Calculated properties

isolated Cu atom on defective free-standing ML 1T-HfS$_2$ (one V_S, upper S sublayer), adsorption from the upper side, relaxed; r2SCAN+rVV10 (remark: the spin state depends on the k-mesh); local magnetic moment on the Cu atom from Hirshfeld partitioning: 0.01 Bohr magnetons; total magnetic moment: 1 Bohr magnetons
one Cu atom on free-standing pristine monolayer 1H-MoS2, at 6% biaxial tension, where it lands; r2SCAN+rVV10 (remark: the spin state depends on the k-mesh); local magnetic moment on the Cu atom from Hirshfeld partitioning: 0.01 Bohr magnetons; total magnetic moment: 1 Bohr magnetons